Calculated properties

Calculations on monoclinic BLiS4 (C2/c, no. 15) with r2SCAN yield a ΔE_f of -0.54 eV atom⁻¹.

Calculations on orthorhombic Ba-Pb compound Ba2Pb (Pnma, no. 62) with r2SCAN+rVV10, averaged at 300 K yield a direction-averaged hole mass of 0.46 m_e.

With r2SCAN+rVV10, we obtain for tetragonal Sr-Ga compound SrGa3 (I41/amd, no. 141) a magnetic moment of 0.00 Bohr magnetons per atom.

With r2SCAN, of the electrons alone, at long wavelengths, we obtain for monoclinic ErP2Se6Tl (P21, no. 4) an optical birefringence of 0.051 and an index of refraction (n) of 2.749.

With r2SCAN, we obtain for c-AsB an ε_inf of 9.32, a wavenumber of the lowest optical phonon at the Γ point of 698 cm^-1, a highest optical phonon frequency for q → 0 including the nonanalytic term of 700 cm^-1 and a polar coupling factor 1/ε(∞) − 1/ε(0) of 0.0006.

With isotropic Eliashberg theory in PBEsol, we obtain for tetragonal Lu-Hf-Pb compound LuHfPb (P4/nmm, no. 129) a superconducting critical temperature T_c from the isotropic Eliashberg equations of 0.0 K.

With r2SCAN, we obtain for LiBeSb (P63mc) a largest principal effective mass of holes of 0.58 m_e, a splitting between the top two valence bands at the VBM of 0.12 eV, a smallest vertical gap to the next band up among states near the conduction band edge of 0.62 eV and a minimum VB1–VB2 splitting over states near the VBM of 0.05 eV.

With r2SCAN+rVV10, we obtain for tetragonal CaITe (P4/nmm, no. 129) a ΔE_f of -1.44 eV atom⁻¹.

With r2SCAN's bands fitted to HSE06's (with spin-orbit coupling), we obtain for Cs2Ni3S4 (P63/mmc) (temperature: 600, bands: hse06, doping: 21) a band gap (+) or band overlap (−) of the band structure used, in HSE06 with SOC of 2.39 eV.

With r2SCAN, we obtain for scheelite-type INaO4 (I41/a, no. 88) a magnetic moment of 0.00 Bohr magnetons per atom.

Calculations on La2CBr2 (R-3m) with rev-vdW-DF2 yield a cell volume per atom of 28.0 A^3/atom.

With r2SCAN+rVV10, we obtain for tetragonal CGe2Nb2Th (P4/mmm, no. 123) a cell volume per atom of 17.7 A^3/atom.

With r2SCAN+rVV10, we obtain for rhombohedral potassium sodium barium antimonide (K2Na2BaSb2) (R-3m, no. 166) a ρ of 3.41 g/cm³ and a cohesion energy of 2.47 eV atom⁻¹.

With HSE06, we obtain for orthorhombic sodium calcium silver antimonide (NaCa3Ag2Sb3) (Amm2, no. 38) a magnetic moment of 0.00 Bohr magnetons per atom.

With r2SCAN, we obtain for trigonal lithium thallium boride (Li5TlB4) (P-3m1, no. 164) a calculated bandgap energy of 0.00 eV.

With HSE06 with spin-orbit coupling, we obtain for 2H-LiNbSe2 an E_g,dir − E_g (HSE06+SOC) of 0.55 eV and a HSE06 band gap reduction due to spin-orbit coupling of 0.01 eV.